DFT results

crystal	space group	method	electronic permittivity by r2SCAN	measured
BaC$_2$ (barium carbide)	I$\bar{4}$m2, no. 119	r2SCAN	3.12	-
β-dicalcium silicate	-	r2SCAN	3.10	-
LuB$_3$O$_6$	Pca2$_1$, no. 29	r2SCAN	3.35	-
AgAlO2	P63/mmc	r2SCAN	5.31	-
PON (phosphorus oxynitride)	Cmcm, no. 63	r2SCAN	4.37	-
ilmenite-type silver antimonate	-	r2SCAN	4.31	-
BN	R3m	r2SCAN	4.44	BN (cubic): electronic permittivity 4.5 (polycrystal, 298 K, hot-pressed compact of crystallites, infrared reflectivity oscillator analysis)
Al2O3	Cc	r2SCAN	2.53	Al2O3 (phase not stated): electronic permittivity 3.1
CaSO$_4$ (calcium sulfate)	P$\bar{3}$, no. 147	r2SCAN	2.17	CaSO4 (anhydrite, Cmcm): electronic permittivity 2.5 (polycrystal, optical frequencies)
Ca$_4$P$_2$O	I4/mmm, no. 139	r2SCAN	6.49	-
Ti$_2$B$_2$O$_7$	C2/m, no. 12	r2SCAN	5.31	-
Si$_3$B$_3$P$_3$H$_{16}$	I2$_1$2$_1$2$_1$, no. 24	r2SCAN	1.55	-
TlPbI3	Cmcm	r2SCAN	6.15	-
InVO$_4$ (indium vanadate)	P2$_1$/c, no. 14	r2SCAN	5.78	-
CuCsGeS$_4$	P4$_2$/mnm, no. 136	r2SCAN	4.09	-
defect chalcopyrite HgGa2Se4	I-4	r2SCAN	7.60	-